{"formula": "ZnIr₂S₄", "sg": "No. 227", "xc": "r2SCAN shifted to the HSE06 gap", "direct contribution to the absorption coefficient at 589 nm [per μm]": 0.00, "theoretical maximum power conversion efficiency of a 0.5 μm thick solar cell from direct absorption [%]": 18.7}
{"formula": "TiFeCoAl", "sg": "No. 216", "xc": "r2SCAN shifted to the HSE06 gap", "direct contribution to the absorption coefficient at 589 nm [per μm]": 42, "theoretical maximum power conversion efficiency of a 0.5 μm thick solar cell from direct absorption [%]": 32.8}